Simulation summary

## copper tantalum sulfide (CuTaS3) in P21/m, monoclinic
r2SCAN+rVV10 results
elastic constant (C11): 129 GPa
elastic constant (C12): 46.1 GPa
elastic constant (C13): 4.6 GPa
elastic constant (C22): 158 GPa
elastic constant (C23): 14.9 GPa
elastic constant (C33): 44.3 GPa

## iron nickel antimonide (FeNi6Sb) in P4/mmm, tetragonal
DFT-r2SCAN results
elastic constant (C11): 288 GPa
elastic constant (C12): 147 GPa
elastic constant (C13): 149 GPa
elastic constant (C33): 269 GPa
elastic constant (C44): 104 GPa
elastic constant (C66): 102 GPa

## CoPt intermetallic in P4/nmm, tetragonal
DFT-r2SCAN results
elastic constant (C11): 393 GPa
elastic constant (C12): 109 GPa
elastic constant (C13): 212 GPa
elastic constant (C33): 314 GPa
elastic constant (C44): 115 GPa
elastic constant (C66): 78.1 GPa

## TiAsTe4 in C2/m, monoclinic
r2SCAN+rVV10 results
elastic constant (C44): 31.2 GPa
elastic constant (C55): 21.4 GPa
elastic constant (C66): 9.4 GPa
elastic constant (C15): -11.1 GPa
elastic constant (C25): 4.6 GPa
elastic constant (C35): -18.4 GPa

## Sc3RhO6 in R-3
DFT-r2SCAN results
elastic constant (C11): 299 GPa
elastic constant (C12): 131 GPa
elastic constant (C13): 158 GPa
elastic constant (C33): 256 GPa
elastic constant (C44): 74.4 GPa
elastic constant (C14): -2.1 GPa

## silver iridium sulfide (AgIr4S8) in C2/m, monoclinic
DFT-r2SCAN results
elastic constant (C11): 155 GPa
elastic constant (C12): 82.5 GPa
elastic constant (C13): 86.4 GPa
elastic constant (C22): 229 GPa
elastic constant (C23): 74.1 GPa
elastic constant (C33): 220 GPa

## calcium copper iridium oxide (Ca2CuIrO6) in P21/c, monoclinic
DFT-r2SCAN results
remark: elastically unstable
elastic constant (C11): 196 GPa
elastic constant (C12): 89.8 GPa
elastic constant (C13): 114 GPa
elastic constant (C22): 195 GPa
elastic constant (C23): 125 GPa
elastic constant (C33): 280 GPa

## CaPtInSn in Cmc21
DFT-r2SCAN results
elastic constant (C11): 138 GPa
elastic constant (C12): 45.6 GPa
elastic constant (C13): 77.9 GPa
elastic constant (C22): 121 GPa
elastic constant (C23): 42.8 GPa
elastic constant (C33): 106 GPa

## ZrRuRhAl intermetallic in F-43m, cubic
DFT-r2SCAN results
elastic constant (C11): 364 GPa
elastic constant (C12): 125 GPa
elastic constant (C44): 98.4 GPa

## La2Pt2Zn15 in R-3m
DFT-r2SCAN results
elastic constant (C11): 170 GPa
elastic constant (C12): 62.3 GPa
elastic constant (C13): 59.7 GPa
elastic constant (C33): 151 GPa
elastic constant (C44): 37.2 GPa
elastic constant (C14): -1.2 GPa

## Sc3RhPd2Ga3 intermetallic in P-62m, hexagonal
DFT-r2SCAN results
elastic constant (C11): 202 GPa
elastic constant (C12): 104 GPa
elastic constant (C13): 99.3 GPa
elastic constant (C33): 129 GPa
elastic constant (C44): 49.9 GPa

## Y3AgGa3 intermetallic in C2/m, monoclinic
DFT-r2SCAN results
elastic constant (C44): 56.5 GPa
elastic constant (C55): 47.3 GPa
elastic constant (C66): 49.4 GPa
elastic constant (C15): -2.3 GPa
elastic constant (C25): 6.3 GPa
elastic constant (C35): 3.2 GPa

## NiAu2Zn5 in I4/mmm
DFT-r2SCAN results
elastic constant (C11): 201 GPa
elastic constant (C12): 72.2 GPa
elastic constant (C13): 127 GPa
elastic constant (C33): 128 GPa
elastic constant (C44): 69.2 GPa
elastic constant (C66): 12.1 GPa

## cubic double perovskite Sr2GaSbO6
DFT-r2SCAN results
elastic constant (C11): 289 GPa
elastic constant (C12): 113 GPa
elastic constant (C44): 117 GPa

## tin oxide (SnO) in P212121, orthorhombic
DFT-r2SCAN results
elastic constant (C44): 21.0 GPa
elastic constant (C55): 8.6 GPa
elastic constant (C66): 27.9 GPa

## magnesium cadmium zinc sulfide (MgCdZn2S4) in I-42m, tetragonal
DFT-r2SCAN results
elastic constant (C11): 86.4 GPa
elastic constant (C12): 58.1 GPa
elastic constant (C13): 58.3 GPa
elastic constant (C33): 92.6 GPa
elastic constant (C44): 34.8 GPa
elastic constant (C66): 38.4 GPa

## C3H4FeO5 in Pc, monoclinic
r2SCAN+U+rVV10 results
elastic constant (C44): 18.3 GPa
elastic constant (C55): 6.2 GPa
elastic constant (C66): 5.9 GPa
elastic constant (C15): 3.3 GPa
elastic constant (C25): -1.4 GPa
elastic constant (C35): -2.4 GPa

## YScNi2Ga2 intermetallic in P-3m1, trigonal
DFT-r2SCAN results
elastic constant (C11): 195 GPa
elastic constant (C12): 97.5 GPa
elastic constant (C13): 65.9 GPa
elastic constant (C33): 126 GPa
elastic constant (C44): 38.9 GPa
elastic constant (C14): 5.6 GPa

## yttrium cobalt fluoride (YCoF6) in C2, monoclinic
r2SCAN+U results
elastic constant (C11): 58.8 GPa
elastic constant (C12): 26.1 GPa
elastic constant (C13): 39.6 GPa
elastic constant (C22): 60.7 GPa
elastic constant (C23): 37.5 GPa
elastic constant (C33): 110 GPa

## rubidium iron sulfide (Rb4Fe2S5) in P-1, triclinic
r2SCAN+rVV10 results
elastic constant (C44): 15.8 GPa
elastic constant (C55): 9.9 GPa
elastic constant (C66): 14.5 GPa
elastic constant (C14): -0.9 GPa
elastic constant (C15): -3.0 GPa
elastic constant (C16): -2.5 GPa

## Cu2(NO3)4·5H2O in C2/c, monoclinic
r2SCAN+rVV10 results
elastic constant (C46): -0.6 GPa

## nickel scandium fluoride (NiScF6) in R-3, rhombohedral
r2SCAN+U results
elastic constant (C15): 5.7 GPa

## C7H6ClN5Zn in Cc, monoclinic
r2SCAN+rVV10 results
elastic constant (C11): 27.0 GPa
elastic constant (C12): 16.2 GPa
elastic constant (C13): 15.3 GPa
elastic constant (C22): 37.4 GPa
elastic constant (C23): 14.1 GPa
elastic constant (C33): 16.3 GPa

## C8H7O9Tb in P-1, triclinic
r2SCAN+rVV10 results
elastic constant (C45): 2.3 GPa
elastic constant (C46): -3.2 GPa
elastic constant (C56): 4.7 GPa

## Zr3Ir2PdZn2Al in Amm2, orthorhombic
DFT-r2SCAN results
elastic constant (C11): 159 GPa
elastic constant (C12): 145 GPa
elastic constant (C13): 151 GPa
elastic constant (C22): 237 GPa
elastic constant (C23): 114 GPa
elastic constant (C33): 229 GPa

## Ti5WFe4 intermetallic in P4/mmm, tetragonal
DFT-r2SCAN results
elastic constant (C11): 356 GPa
elastic constant (C12): 130 GPa
elastic constant (C13): 132 GPa
elastic constant (C33): 339 GPa
elastic constant (C44): 89.1 GPa
elastic constant (C66): 79.2 GPa

## AuGeAs in C2, monoclinic
DFT-r2SCAN results
elastic constant (C44): 64.3 GPa
elastic constant (C55): 61.6 GPa
elastic constant (C66): 22.3 GPa
elastic constant (C15): -26.6 GPa
elastic constant (C25): -4.9 GPa
elastic constant (C35): -49.7 GPa

## HfAu3 intermetallic in Pmmn, orthorhombic
DFT-r2SCAN results
elastic constant (C44): 67.3 GPa
elastic constant (C55): 42.3 GPa
elastic constant (C66): 40.3 GPa

## sodium terbium oxide (NaTbO2) in I41/amd, tetragonal
DFT-r2SCAN results
elastic constant (C11): 244 GPa
elastic constant (C12): 93.9 GPa
elastic constant (C13): 67.8 GPa
elastic constant (C33): 107 GPa
elastic constant (C44): 63.2 GPa
elastic constant (C66): 75.9 GPa

## CuMn2(AsO4)2 in P-1, triclinic
r2SCAN+U results
elastic constant (C44): 30.8 GPa
elastic constant (C55): 29.7 GPa
elastic constant (C66): 44.0 GPa
elastic constant (C14): -10.2 GPa
elastic constant (C15): 27.9 GPa
elastic constant (C16): -7.5 GPa

## NbPd5Cu2 in I4/mmm
DFT-r2SCAN results
elastic constant (C11): 277 GPa
elastic constant (C12): 141 GPa
elastic constant (C13): 164 GPa
elastic constant (C33): 228 GPa
elastic constant (C44): 99.3 GPa
elastic constant (C66): 92.8 GPa

## Ni4Pd5 in Immm
DFT-r2SCAN results
elastic constant (C11): 277 GPa
elastic constant (C12): 108 GPa
elastic constant (C13): 151 GPa
elastic constant (C22): 269 GPa
elastic constant (C23): 162 GPa
elastic constant (C33): 220 GPa